Simulation summary

With DFT (r2SCAN), we obtain for Mn2ThSiC (Cmcm, No. 63) a spin polarisation of the current of 0.0 %, a lowest plasma frequency of any direction of 0.48 eV, a highest plasma frequency of any direction of 0.99 eV, a resistivity times mean free path of 184.9 10⁻¹⁶ Ω m², a resistivity times mean free path, along the best axis of 108.3 10⁻¹⁶ Ω m² and a resistivity times mean free path, along the worst axis of 326.9 10⁻¹⁶ Ω m².

Calculations on Fe3Nb3C (Fd-3m, No. 227) with DFT (r2SCAN) yield a spin polarisation of the current of 59 %, a lowest plasma frequency of any direction of 1.75 eV, a highest plasma frequency of any direction of 1.75 eV, a resistivity times mean free path of 31.6 10⁻¹⁶ Ω m², a resistivity times mean free path, along the best axis of 31.6 10⁻¹⁶ Ω m² and a resistivity times mean free path, along the worst axis of 31.6 10⁻¹⁶ Ω m².

Calculations on MnZrSi (Pnma, No. 62) with DFT (r2SCAN) yield a spin polarisation of the current of 0.0 %, a lowest plasma frequency of any direction of 1.09 eV, a highest plasma frequency of any direction of 1.53 eV, a resistivity times mean free path of 64.9 10⁻¹⁶ Ω m², a resistivity times mean free path, along the best axis of 50.1 10⁻¹⁶ Ω m² and a resistivity times mean free path, along the worst axis of 89.1 10⁻¹⁶ Ω m².

With DFT (r2SCAN), we obtain for Ni3PdN (Pm-3m) a spin polarisation of the current of 15 %, a lowest plasma frequency of any direction of 4.44 eV, a highest plasma frequency of any direction of 4.44 eV, a resistivity times mean free path of 7.8 10⁻¹⁶ Ω m², a resistivity times mean free path, along the best axis of 7.8 10⁻¹⁶ Ω m² and a resistivity times mean free path, along the worst axis of 7.8 10⁻¹⁶ Ω m².

With DFT (r2SCAN), we obtain for MnCu2P2 (P-4m2) a spin polarisation of the current of 0.0 %, a lowest plasma frequency of any direction of 0.81 eV, a highest plasma frequency of any direction of 4.52 eV, a resistivity times mean free path of 19.5 10⁻¹⁶ Ω m², a resistivity times mean free path, along the best axis of 13.2 10⁻¹⁶ Ω m² and a resistivity times mean free path, along the worst axis of 355.2 10⁻¹⁶ Ω m².

With DFT (r2SCAN), we obtain for Mn3V2Si2 (Immm, No. 71) a spin polarisation of the current of 12 %, a lowest plasma frequency of any direction of 2.55 eV, a highest plasma frequency of any direction of 3.68 eV, a resistivity times mean free path of 17.6 10⁻¹⁶ Ω m², a resistivity times mean free path, along the best axis of 12.3 10⁻¹⁶ Ω m² and a resistivity times mean free path, along the worst axis of 23.8 10⁻¹⁶ Ω m².